compound & symmetry & system & theory & density of states within about 0.2 eV of the Fermi level [states/eV per atom] \\
\hline
CoNiSi2 & - & (110) film, about 9 Å thick ({110} on the underlying tetragonal axes), with Cu for the outermost Co & DFT-PBEsol & 0.303 \\
cubic RuCoZnGe (110) & F-43m, cubic & 8.2 Å film & DFT-PBE & 0.910 \\
L12 NbCo3 (111) & Pm-3m, cubic & 4.1 Å film & DFT-PBE & 1.933 \\
hcp ruthenium (10-10) & - & 11.6 Å film & DFT-PBE & 1.210 \\